Relaxed structures from a DFT study of HCHO adsorbed on Si-terminated NbSi2(10-12) precovered with 15.6 Si per nm²

They can include metastable forms and reference structures, such as a clean host or a free molecule. Learned potentials proposed many of the starting structures, and made any amorphous part.

A slab (CH2Nb27OSi84), relaxed in rev-vdW-DF2 with the first 45 atoms held:
115
Lattice="14.3393 0 0 -4.658 10.7008 0 0 0 25" pbc="T T F"
Si 10.837 1.617 6
Si 6.56 2.243 6.037
Si -0.275 5.184 6
Si 9.787 5.81 6.037
Si 2.952 8.751 6
Si -1.325 9.377 6.037
Si 13.782 0.504 6.487
Si 2.67 4.071 6.487
Si 5.897 7.638 6.487
Nb 8.364 0.541 6.881
Si 4.105 1.081 6.863
Nb 11.592 4.108 6.881
Si 7.332 4.648 6.863
Nb 0.479 7.674 6.881
Si 10.559 8.215 6.863
Nb 0.284 2.986 7.313
Nb 3.511 6.553 7.313
Nb 6.738 10.12 7.313
Nb 1.702 0.082 7.744
Nb 4.929 3.648 7.744
Nb 8.156 7.215 7.744
Si 9.119 3.031 7.763
Si -1.993 6.598 7.763
Si 1.234 10.165 7.763
Si 12.238 1.901 8.138
Si 1.126 5.468 8.138
Si 4.353 9.035 8.138
Si 6.803 2.023 8.588
Si 2.526 2.649 8.626
Si 10.03 5.59 8.588
Si 5.753 6.216 8.626
Si -1.082 9.157 8.588
Si 8.981 9.783 8.626
Si 9.748 0.911 9.076
Si -1.364 4.478 9.076
Si 1.863 8.045 9.076
Nb 4.331 0.947 9.47
Si 0.071 1.487 9.451
Nb 7.558 4.514 9.47
Si 3.298 5.054 9.451
Nb 10.785 8.081 9.47
Si 6.525 8.621 9.451
Nb 10.589 3.393 9.901
Nb -0.523 6.96 9.901
Nb 2.704 10.526 9.901
Nb 12.008 0.489 10.333
Si 5.089 3.451 10.328
Nb 0.889 4.06 10.313
Nb 4.106 7.632 10.337
Si -2.791 10.56 10.326
Si 8.323 6.999 10.36
Si 8.214 2.276 10.705
Si 11.454 5.862 10.723
Si 0.322 9.414 10.725
Si 12.841 3.11 11.148
Si 4.961 10.127 11.129
Si 2.694 2.42 11.203
Si 5.967 5.962 11.2
Si 1.707 6.639 11.175
Si 9.237 9.491 11.151
Si 5.742 1.321 11.628
Si 8.975 4.906 11.654
Si -2.197 8.424 11.726
Nb 0.257 1.374 11.986
Si 10.409 1.897 12.049
Nb 3.484 4.974 12.106
Si -0.729 5.473 12.129
Nb 6.784 8.457 12.085
Si 2.538 9.034 12.116
Nb 3.366 0.223 12.42
Nb 6.582 3.739 12.484
Nb 9.798 7.299 12.635
Si 1.103 4.111 12.943
Nb 11.21 4.389 12.864
Si 4.347 7.391 12.945
Si 12.442 0.074 12.962
Nb 7.998 0.91 13
Nb 0.06 8.081 13.001
Si 4.208 2.714 13.12
Si 7.38 6.137 13.331
Si -3.709 9.925 13.294
Si 12.633 2.394 13.54
Si 8.913 3.264 13.541
Si 5.424 10.187 13.588
Si 1.09 10.4 13.562
Si 2.128 6.497 13.79
Si -2.14 6.729 13.772
Si 0.757 2.205 14.325
Si 8.501 8.936 14.382
Si 6.035 8.039 14.722
Si -1.568 9.675 14.741
Si 6.307 2.205 14.854
Si 4.053 1.218 14.966
Si 5.997 4.598 15.02
Si 3.626 4.667 14.961
Si 3.665 8.296 15.213
Si 11.78 0.772 15.286
Si 9.008 6.214 15.255
Si 9.461 1.49 15.391
Si 12.231 4.3 15.384
Si 9.872 4.015 15.553
Si 0.504 7.037 15.564
Si 10.868 7.572 15.582
Si 2.903 10.66 15.553
Si 0.614 9.382 15.718
Si 2.472 2.765 15.811
Si -3.738 9.911 15.794
Si -0.906 2.369 16.059
Si 2.725 6.422 16.344
Si 6.896 6.409 16.323
Si -1.616 6.318 16.482
O 1.648 2.881 17.261
C 0.34 2.412 17.595
H 0.396 1.391 18.007
H -0.071 3.091 18.359

A slab (CH2Nb27OSi84), relaxed in rev-vdW-DF2 with the first 45 atoms held:
115
Lattice="14.3393 0 0 -4.658 10.7008 0 0 0 25" pbc="T T F"
Si 10.837 1.617 6
Si 6.56 2.243 6.037
Si -0.275 5.184 6
Si 9.787 5.81 6.037
Si 2.952 8.751 6
Si -1.325 9.377 6.037
Si 13.782 0.504 6.487
Si 2.67 4.071 6.487
Si 5.897 7.638 6.487
Nb 8.364 0.541 6.881
Si 4.105 1.081 6.863
Nb 11.592 4.108 6.881
Si 7.332 4.648 6.863
Nb 0.479 7.674 6.881
Si 10.559 8.215 6.863
Nb 0.284 2.986 7.313
Nb 3.511 6.553 7.313
Nb 6.738 10.12 7.313
Nb 1.702 0.082 7.744
Nb 4.929 3.648 7.744
Nb 8.156 7.215 7.744
Si 9.119 3.031 7.763
Si -1.993 6.598 7.763
Si 1.234 10.165 7.763
Si 12.238 1.901 8.138
Si 1.126 5.468 8.138
Si 4.353 9.035 8.138
Si 6.803 2.023 8.588
Si 2.526 2.649 8.626
Si 10.03 5.59 8.588
Si 5.753 6.216 8.626
Si -1.082 9.157 8.588
Si 8.981 9.783 8.626
Si 9.748 0.911 9.076
Si -1.364 4.478 9.076
Si 1.863 8.045 9.076
Nb 4.331 0.947 9.47
Si 0.071 1.487 9.451
Nb 7.558 4.514 9.47
Si 3.298 5.054 9.451
Nb 10.785 8.081 9.47
Si 6.525 8.621 9.451
Nb 10.589 3.393 9.901
Nb -0.523 6.96 9.901
Nb 2.704 10.526 9.901
Nb 11.992 0.487 10.333
Si 5.093 3.437 10.301
Nb 0.893 4.056 10.333
Si 8.323 7.036 10.343
Nb 4.104 7.638 10.35
Si -2.797 10.56 10.32
Si 8.217 2.25 10.715
Si 11.466 5.865 10.684
Si 0.312 9.396 10.724
Si 2.732 2.425 11.133
Si 6.019 6.015 11.149
Si 12.848 3.056 11.161
Si 1.71 6.59 11.17
Si 9.234 9.573 11.186
Si 4.925 10.177 11.291
Si 5.783 1.266 11.606
Si 8.968 4.924 11.609
Si -2.163 8.425 11.671
Nb 0.344 1.419 12.076
Si 10.426 1.889 12.072
Nb 3.611 4.992 12.115
Si -0.758 5.522 12.109
Nb 6.798 8.501 12.081
Si 2.527 9.035 12.122
Nb 6.57 3.733 12.413
Nb 3.299 0.232 12.476
Nb 9.768 7.337 12.532
Nb 11.185 4.398 12.785
Si 12.269 0.369 12.94
Si 4.435 7.433 12.94
Si 4.256 2.64 13.015
Si 0.923 3.939 12.964
Nb 0.021 7.985 13.013
Nb 7.91 0.875 13.154
Si 7.404 6.142 13.281
Si -3.74 9.846 13.311
Si 8.883 3.29 13.477
Si 0.96 10.336 13.566
Si 13.084 2.76 13.732
Si 2.149 6.573 13.709
Si -2.316 6.829 13.827
Si 5.53 10.625 14.072
Si 8.365 8.804 14.228
Si 1.746 2.106 14.498
Si 5.417 4.927 14.458
Si 2.902 4.283 14.601
Si 5.901 8.352 14.732
Si 6.098 2.514 14.753
Si -1.558 9.542 14.768
Si 3.949 1.243 15.044
Si 12.098 4.593 15.069
Si 9.108 6.525 15.153
Si 3.596 7.931 15.282
Si 9.822 4.212 15.401
Si 2.617 10.09 15.383
Si 9.512 1.81 15.473
Si 0.436 6.722 15.488
Si 9.602 10.306 15.539
Si -0.282 1.99 15.747
Si 0.512 9.035 15.742
Si 6.769 6.45 15.906
Si -3.048 7.158 16.132
Si 2.576 5.992 16.301
Si 7.437 1.493 16.452
Si -1.155 5.536 16.805
Si -2.896 9.44 16.788
O -0.596 2.692 17.229
C -0.323 3.994 17.764
H 0.765 4.19 17.768
H -0.67 3.981 18.808

A slab (CH2Nb27OSi84), relaxed in rev-vdW-DF2 with the first 45 atoms held:
115
Lattice="14.3393 0 0 -4.658 10.7008 0 0 0 25" pbc="T T F"
Si 10.837 1.617 6
Si 6.56 2.243 6.037
Si -0.275 5.184 6
Si 9.787 5.81 6.037
Si 2.952 8.751 6
Si -1.325 9.377 6.037
Si 13.782 0.504 6.487
Si 2.67 4.071 6.487
Si 5.897 7.638 6.487
Nb 8.364 0.541 6.881
Si 4.105 1.081 6.863
Nb 11.592 4.108 6.881
Si 7.332 4.648 6.863
Nb 0.479 7.674 6.881
Si 10.559 8.215 6.863
Nb 0.284 2.986 7.313
Nb 3.511 6.553 7.313
Nb 6.738 10.12 7.313
Nb 1.702 0.082 7.744
Nb 4.929 3.648 7.744
Nb 8.156 7.215 7.744
Si 9.119 3.031 7.763
Si -1.993 6.598 7.763
Si 1.234 10.165 7.763
Si 12.238 1.901 8.138
Si 1.126 5.468 8.138
Si 4.353 9.035 8.138
Si 6.803 2.023 8.588
Si 2.526 2.649 8.626
Si 10.03 5.59 8.588
Si 5.753 6.216 8.626
Si -1.082 9.157 8.588
Si 8.981 9.783 8.626
Si 9.748 0.911 9.076
Si -1.364 4.478 9.076
Si 1.863 8.045 9.076
Nb 4.331 0.947 9.47
Si 0.071 1.487 9.451
Nb 7.558 4.514 9.47
Si 3.298 5.054 9.451
Nb 10.785 8.081 9.47
Si 6.525 8.621 9.451
Nb 10.589 3.393 9.901
Nb -0.523 6.96 9.901
Nb 2.704 10.526 9.901
Nb 11.994 0.5 10.316
Si 5.08 3.441 10.32
Nb 4.108 7.621 10.348
Si -2.801 10.565 10.322
Nb 0.874 4.067 10.351
Si 8.311 7.008 10.356
Si 8.24 2.281 10.691
Si 11.422 5.86 10.707
Si 0.345 9.405 10.7
Si 12.822 2.978 11.089
Si 2.702 2.396 11.168
Si 5.946 5.97 11.233
Si 1.73 6.616 11.186
Si 9.197 9.551 11.155
Si 4.955 10.173 11.172
Si 5.796 1.301 11.585
Si -2.092 8.425 11.595
Si 8.981 4.903 11.665
Nb 0.268 1.355 12.096
Si 10.438 1.947 12.142
Nb 3.466 4.864 12.133
Si -0.797 5.605 12.112
Nb 6.763 8.499 12.114
Si 2.551 8.973 12.074
Nb 3.438 0.191 12.378
Nb 6.614 3.752 12.432
Nb 9.793 7.389 12.522
Si 12.209 0.363 12.922
Nb 7.974 0.891 12.946
Nb 0.072 8.028 12.948
Nb 11.175 4.531 12.95
Si 4.265 7.27 12.975
Si 4.308 2.648 13.088
Si -3.553 9.814 13.115
Si 7.375 6.165 13.342
Si -0.825 3.428 13.353
Si 1.298 5.584 13.419
Si 1.625 3.158 13.458
Si 1.143 10.317 13.534
Si 8.935 3.231 13.559
Si 5.247 9.984 13.706
Si -2.269 6.996 13.854
Si 8.437 8.944 14.2
Si 6.471 2.247 14.746
Si -1.379 9.563 14.656
Si 14.064 0.393 14.757
Si 4.306 1.162 14.945
Si 6.325 7.967 14.875
Si 6.177 4.576 14.993
Si 3.82 4.8 14.987
Si 9.532 6.465 15.086
Si 10.918 0.865 15.172
Si 3.948 7.898 15.276
Si 3.035 10.09 15.293
Si 12.259 3.729 15.476
Si 9.924 4.143 15.479
Si 0.896 6.729 15.502
Si 2.677 2.691 15.56
Si 8.656 1.568 15.697
Si 0.762 9.088 15.681
Si -1.397 6.003 15.917
Si -3.173 9.95 16.114
Si 7.393 6.231 16.18
Si 12.776 1.555 16.465
Si -3.169 7.521 16.481
Si 2.969 6.265 16.664
O 1.772 1.999 16.805
C 1.981 0.7 17.383
H 3.035 0.564 17.684
H 1.338 0.64 18.273

A slab (CH2Nb27OSi84), relaxed in rev-vdW-DF2 with the first 45 atoms held:
115
Lattice="14.3393 0 0 -4.658 10.7008 0 0 0 25" pbc="T T F"
Si 10.837 1.617 6
Si 6.56 2.243 6.037
Si -0.275 5.184 6
Si 9.787 5.81 6.037
Si 2.952 8.751 6
Si -1.325 9.377 6.037
Si 13.782 0.504 6.487
Si 2.67 4.071 6.487
Si 5.897 7.638 6.487
Nb 8.364 0.541 6.881
Si 4.105 1.081 6.863
Nb 11.592 4.108 6.881
Si 7.332 4.648 6.863
Nb 0.479 7.674 6.881
Si 10.559 8.215 6.863
Nb 0.284 2.986 7.313
Nb 3.511 6.553 7.313
Nb 6.738 10.12 7.313
Nb 1.702 0.082 7.744
Nb 4.929 3.648 7.744
Nb 8.156 7.215 7.744
Si 9.119 3.031 7.763
Si -1.993 6.598 7.763
Si 1.234 10.165 7.763
Si 12.238 1.901 8.138
Si 1.126 5.468 8.138
Si 4.353 9.035 8.138
Si 6.803 2.023 8.588
Si 2.526 2.649 8.626
Si 10.03 5.59 8.588
Si 5.753 6.216 8.626
Si -1.082 9.157 8.588
Si 8.981 9.783 8.626
Si 9.748 0.911 9.076
Si -1.364 4.478 9.076
Si 1.863 8.045 9.076
Nb 4.331 0.947 9.47
Si 0.071 1.487 9.451
Nb 7.558 4.514 9.47
Si 3.298 5.054 9.451
Nb 10.785 8.081 9.47
Si 6.525 8.621 9.451
Nb 10.589 3.393 9.901
Nb -0.523 6.96 9.901
Nb 2.704 10.526 9.901
Nb 12 0.492 10.331
Si 5.088 3.44 10.285
Nb 0.883 4.059 10.324
Si -2.803 10.537 10.338
Si 8.332 7.058 10.351
Nb 4.105 7.64 10.353
Si 8.195 2.274 10.69
Si 11.472 5.84 10.721
Si 0.319 9.409 10.724
Si 2.688 2.38 11.142
Si 6.003 6.016 11.125
Si 12.854 3.021 11.169
Si 1.716 6.624 11.166
Si 9.259 9.528 11.188
Si 4.919 10.167 11.224
Si 5.798 1.285 11.59
Si 9.01 4.968 11.58
Si -2.145 8.379 11.688
Si 10.364 1.875 11.998
Nb 0.335 1.343 12.119
Nb 3.568 4.959 12.115
Si -0.709 5.462 12.108
Nb 6.765 8.527 12.088
Si 2.525 9.029 12.129
Nb 3.367 0.227 12.446
Nb 6.538 3.773 12.392
Nb 9.805 7.34 12.643
Si 12.317 0.298 12.894
Si 1.131 3.967 12.899
Nb 11.19 4.355 12.91
Si 4.252 2.62 12.965
Si 4.399 7.362 12.969
Nb 0.078 7.992 12.961
Nb 7.942 0.891 13.099
Si 7.382 6.187 13.281
Si -3.523 9.767 13.304
Si 8.829 3.363 13.387
Si 0.993 10.397 13.563
Si -1.131 2.98 13.694
Si 2.048 6.471 13.727
Si -2.141 6.697 13.814
Si 5.382 10.307 13.81
Si 8.31 8.879 14.199
Si 5.386 4.931 14.433
Si 11.236 1.812 14.567
Si 1.073 2.357 14.721
Si 14.03 0.26 14.828
Si 6.252 2.525 14.783
Si 3.049 4.176 14.76
Si 6.018 8.282 14.787
Si -1.479 10.139 15.011
Si 3.924 1.743 15.14
Si 3.576 7.772 15.218
Si 8.877 6.418 15.261
Si 2.807 10.015 15.314
Si 9.764 4.229 15.416
Si 0.233 6.859 15.446
Si 8.499 2.152 15.521
Si 12.123 4.472 15.466
Si 10.816 7.728 15.515
Si 0.541 9.144 15.651
Si 6.592 6.365 16.038
Si -0.99 2.387 16.11
Si 2.347 5.958 16.263
Si -3.413 9.927 16.352
Si -1.813 6.437 16.631
O 3.145 10.614 16.847
C 8.672 1.024 17.06
H 9.713 0.689 17.207
H 8.34 1.563 17.962

A slab (CH2Nb27OSi84), relaxed in rev-vdW-DF2 with the first 45 atoms held:
115
Lattice="14.3393 0 0 -4.658 10.7008 0 0 0 25" pbc="T T F"
Si 10.837 1.617 6
Si 6.56 2.243 6.037
Si -0.275 5.184 6
Si 9.787 5.81 6.037
Si 2.952 8.751 6
Si -1.325 9.377 6.037
Si 13.782 0.504 6.487
Si 2.67 4.071 6.487
Si 5.897 7.638 6.487
Nb 8.364 0.541 6.881
Si 4.105 1.081 6.863
Nb 11.592 4.108 6.881
Si 7.332 4.648 6.863
Nb 0.479 7.674 6.881
Si 10.559 8.215 6.863
Nb 0.284 2.986 7.313
Nb 3.511 6.553 7.313
Nb 6.738 10.12 7.313
Nb 1.702 0.082 7.744
Nb 4.929 3.648 7.744
Nb 8.156 7.215 7.744
Si 9.119 3.031 7.763
Si -1.993 6.598 7.763
Si 1.234 10.165 7.763
Si 12.238 1.901 8.138
Si 1.126 5.468 8.138
Si 4.353 9.035 8.138
Si 6.803 2.023 8.588
Si 2.526 2.649 8.626
Si 10.03 5.59 8.588
Si 5.753 6.216 8.626
Si -1.082 9.157 8.588
Si 8.981 9.783 8.626
Si 9.748 0.911 9.076
Si -1.364 4.478 9.076
Si 1.863 8.045 9.076
Nb 4.331 0.947 9.47
Si 0.071 1.487 9.451
Nb 7.558 4.514 9.47
Si 3.298 5.054 9.451
Nb 10.785 8.081 9.47
Si 6.525 8.621 9.451
Nb 10.589 3.393 9.901
Nb -0.523 6.96 9.901
Nb 2.704 10.526 9.901
Nb 12.009 0.494 10.319
Si 5.093 3.447 10.291
Nb 0.88 4.064 10.319
Si -2.8 10.541 10.326
Si 8.343 7.021 10.366
Nb 4.105 7.641 10.352
Si 8.193 2.274 10.684
Si 11.452 5.836 10.743
Si 0.317 9.402 10.712
Si 2.688 2.394 11.121
Si 6.008 6.021 11.139
Si 12.852 3.025 11.168
Si 1.705 6.614 11.167
Si 9.247 9.525 11.177
Si 4.939 10.176 11.206
Si 5.774 1.306 11.598
Si 8.969 4.883 11.688
Si -2.151 8.375 11.663
Si 10.327 1.886 12.002
Nb 0.37 1.369 12.125
Nb 3.575 5.003 12.125
Si -0.721 5.461 12.115
Nb 6.779 8.532 12.088
Si 2.511 9.029 12.084
Nb 3.382 0.213 12.406
Nb 6.512 3.777 12.434
Nb 9.793 7.353 12.656
Si 12.316 0.332 12.867
Nb 7.94 0.862 12.942
Si 1.076 3.949 12.908
Nb 11.192 4.342 12.924
Si 4.202 2.635 12.957
Si 4.401 7.437 12.976
Nb 0.049 8.023 12.99
Si 7.389 6.202 13.302
Si -3.536 9.786 13.261
Si 1.037 10.372 13.54
Si -1.104 2.945 13.703
Si 8.699 3.253 13.689
Si 2.086 6.597 13.732
Si -2.16 6.699 13.817
Si 5.351 10.304 13.767
Si 8.334 8.986 14.197
Si 5.332 5.034 14.436
Si 11.178 1.795 14.485
Si 2.9 4.374 14.686
Si 14.095 0.392 14.765
Si 1.373 2.433 14.84
Si 6.087 8.348 14.81
Si -1.428 9.88 14.844
Si 5.876 2.702 14.899
Si 3.688 1.546 14.998
Si 8.857 6.438 15.298
Si 3.638 7.941 15.256
Si 2.764 10.161 15.305
Si 9.839 4.315 15.435
Si 12.267 4.537 15.368
Si 0.313 6.959 15.498
Si 10.763 7.773 15.487
Si 7.877 1.716 15.621
Si 0.589 9.244 15.779
Si -0.794 2.437 16.082
Si 6.562 6.412 16.065
Si 2.425 6.108 16.3
Si -3.332 9.969 16.258
Si -1.793 6.499 16.573
O 8.831 2.061 16.93
C 9.521 3.308 17.077
H 10.482 3.098 17.569
H 8.93 3.976 17.73

A slab (Nb27Si84), relaxed in rev-vdW-DF2 with the first 45 atoms held:
111
Lattice="14.3393 0 0 -4.658 10.7008 0 0 0 25" pbc="T T F"
Si 10.837 1.617 6
Si 6.56 2.243 6.037
Si -0.275 5.184 6
Si 9.787 5.81 6.037
Si 2.952 8.751 6
Si -1.325 9.377 6.037
Si 13.782 0.504 6.487
Si 2.67 4.071 6.487
Si 5.897 7.638 6.487
Nb 8.364 0.541 6.881
Si 4.105 1.081 6.863
Nb 11.592 4.108 6.881
Si 7.332 4.648 6.863
Nb 0.479 7.674 6.881
Si 10.559 8.215 6.863
Nb 0.284 2.986 7.313
Nb 3.511 6.553 7.313
Nb 6.738 10.12 7.313
Nb 1.702 0.082 7.744
Nb 4.929 3.648 7.744
Nb 8.156 7.215 7.744
Si 9.119 3.031 7.763
Si -1.993 6.598 7.763
Si 1.234 10.165 7.763
Si 12.238 1.901 8.138
Si 1.126 5.468 8.138
Si 4.353 9.035 8.138
Si 6.803 2.023 8.588
Si 2.526 2.649 8.626
Si 10.03 5.59 8.588
Si 5.753 6.216 8.626
Si -1.082 9.157 8.588
Si 8.981 9.783 8.626
Si 9.748 0.911 9.076
Si -1.364 4.478 9.076
Si 1.863 8.045 9.076
Nb 4.331 0.947 9.47
Si 0.071 1.487 9.451
Nb 7.558 4.514 9.47
Si 3.298 5.054 9.451
Nb 10.785 8.081 9.47
Si 6.525 8.621 9.451
Nb 10.589 3.393 9.901
Nb -0.523 6.96 9.901
Nb 2.704 10.526 9.901
Nb 12.004 0.493 10.346
Si 5.1 3.447 10.306
Nb 0.887 4.066 10.311
Nb 4.103 7.639 10.34
Si -2.808 10.546 10.322
Si 8.328 7.029 10.363
Si 8.227 2.256 10.699
Si 11.459 5.859 10.713
Si 0.32 9.402 10.707
Si 2.688 2.397 11.129
Si 12.84 3.036 11.137
Si 5.998 6 11.148
Si 1.715 6.633 11.174
Si 9.219 9.53 11.184
Si 4.923 10.175 11.294
Si 5.78 1.296 11.595
Si 8.977 4.927 11.635
Si -2.166 8.387 11.671
Nb 6.774 8.467 12.031
Nb 0.323 1.381 12.129
Si 10.397 1.911 12.088
Nb 3.582 5.008 12.129
Si -0.717 5.464 12.11
Si 2.535 9.05 12.106
Nb 3.359 0.215 12.389
Nb 6.549 3.732 12.457
Nb 9.786 7.353 12.649
Nb 11.205 4.409 12.846
Si 12.087 0.271 12.939
Si 1.092 3.964 12.9
Nb 7.933 0.88 13.017
Si 4.212 2.641 12.975
Si 4.396 7.485 12.957
Nb 0.038 8.028 12.963
Si 7.371 6.168 13.304
Si -3.577 9.835 13.281
Si 8.874 3.262 13.487
Si 1.017 10.364 13.527
Si -1.091 3.003 13.643
Si 2.101 6.591 13.736
Si -2.146 6.703 13.776
Si 8.251 8.883 14.188
Si 10.106 0.06 14.296
Si 5.373 4.904 14.469
Si 13.851 0.425 14.703
Si 2.965 4.391 14.735
Si 5.904 8.432 14.728
Si 6.113 2.427 14.833
Si 1.462 2.452 14.783
Si -1.506 9.886 14.839
Si 3.753 1.502 14.983
Si 8.855 6.254 15.274
Si 3.507 8.068 15.259
Si 9.915 4.115 15.412
Si 12.238 4.27 15.401
Si 2.6 10.318 15.415
Si 0.301 6.864 15.459
Si 10.736 7.624 15.451
Si 9.15 1.833 15.557
Si 0.509 9.146 15.685
Si 6.53 6.468 15.972
Si -0.576 2.381 16.158
Si -3.488 9.884 16.152
Si 2.441 6.15 16.302
Si -1.753 6.313 16.521
Si 7.201 1.577 16.875
